{"formula": "otherwise H-saturated Ge(110)", "case": "reaction BCl3(g) → BCl2* + Cl* (dissociative adsorption) at two bonded surface atoms (bare Ge and bare Ge), cell cross-section 1.36 nm² parallel to the surface", "xc": "rev-vdW-DF2//r2SCAN+rVV10", "remark": "not checked against measurements", "adsorption energy before reaction (negative if bound) [eV]": -0.32, "reaction energy (from the separated reactants to the product) [eV]": -1.08}
{"formula": "clean r-TiO2(110)", "case": "reaction N2H4 → NHNH2* + H* (dissociative adsorption), cell cross-section 1.15 nm² parallel to the surface", "xc": "ωB97M-V//r2SCAN+rVV10", "remark": "not checked against measurements; sensitive to the slab's thickness", "adsorption energy before reaction (negative if bound) [eV]": -1.96, "reaction energy (from the separated reactants to the product) [eV]": -1.51}
{"formula": "hydroxylated (110) face of rutile SnO2 with 4.7 terminal OH and 4.7 bridging OH per nm²", "case": "reaction O-H* + Ga(NMe2)3 → O-Ga(NMe2)2* + HNMe2 (first ligand exchange), cell cross-section 1.29 nm² parallel to the surface", "xc": "rev-vdW-DF2//r2SCAN+rVV10", "remark": "not checked against measurements; charge probably enters the slab's conduction band, so it's sensitive to the k-mesh and method; sensitive to the slab's thickness", "adsorption energy before reaction (negative if bound) [eV]": -1.34}
{"formula": "hydroxylated m-HfO2(-111) with 2.3 terminal and 2.3 bridging OH per nm²", "case": "reaction O-H* + InCl3 → O-InCl2* + HCl (first ligand exchange), calculated in a cell of 1.31 square nanometers", "xc": "r2SCAN+rVV10", "remark": "not checked against measurements", "adsorption energy before reaction (negative if bound) [eV]": -2.92, "reaction energy (from the separated reactants to the separated products) [eV]": -0.69, "reaction energy (from the separated reactants to the separated products, at the best site found) [eV]": -0.99, "reaction energy (from the separated reactants to the adsorbed products, before desorption) [eV]": -1.09, "desorption energy of the gaseous product [eV]": 0.40}
{"formula": "β-Si3N4(0001) slab with 6.0 NH2 and 6.0 NH surface sites per nm²", "case": "reaction N-Ta(NMe2)4* + N2H4 → N-Ta(NMe2)3(NHNH2)* + HNMe2 (co-reactant's ligand exchange; following N-H* + Ta(NMe2)5 → N-Ta(NMe2)4* + HNMe2; the grafted Ta is bonded to one NH of the surface), calculated in a cell of 1.50 square nanometers", "xc": "r2SCAN+rVV10", "remark": "not checked against measurements", "adsorption energy before reaction (negative if bound) [eV]": -0.59, "reaction energy (from the separated reactants to the separated products) [eV]": 0.39, "reaction energy (from the separated reactants to the separated products, at the best site found) [eV]": -0.39, "reaction energy (from the separated reactants to the adsorbed products, before desorption) [eV]": 0.20, "desorption energy of the gaseous product [eV]": 0.19}
{"formula": "diamond(100)-(2×1) surface whose dimer atoms each carry one H", "case": "etch step H(g) → H (on its neighbour C), with the surface's C-C parted (the first reaction of H• near the C-C back bond of (*C)2(*CH)CH), simulation cell with a 1.01 nm² cross-section parallel to the surface", "xc": "r2SCAN+rVV10", "remark": "not checked against measurements", "adsorption energy before reaction (negative if bound) [eV]": -0.09, "reaction energy (from the separated reactants to the product) [eV]": 0.53}
{"formula": "F-terminated 4H-SiC(000-1), one F per top C atom", "case": "etch step (*Si)3CF + F(g) → (*Si)2CF2 + *Si• (F• breaking the C-Si back bond, from the C side), simulation cell with a 0.98 nm² cross-section parallel to the surface", "xc": "HSE06-D3(BJ)//r2SCAN+rVV10", "remark": "not checked against measurements; on the hexagonally stacked one of this polytype's two terraces", "adsorption energy before reaction (negative if bound) [eV]": -0.03}
{"formula": "hydroxylated wurtzite ZnO(0001) with 5.6×10¹⁴ cm⁻² bridging OH groups", "case": "reaction O-H* + Ti(OiPr)4 → O-Ti(OiPr)3* + iPrOH (first ligand exchange), cell cross-section 1.08 nm² parallel to the surface", "xc": "ωB97M-V//r2SCAN+rVV10", "remark": "not checked against measurements; the polar slab has an unscreened field", "adsorption energy before reaction (negative if bound) [eV]": -2.67, "reaction energy (from the separated reactants to the separated products) [eV]": -1.82, "reaction energy (from the separated reactants to the adsorbed products, before desorption) [eV]": -2.06, "desorption energy of the gaseous product [eV]": 0.24}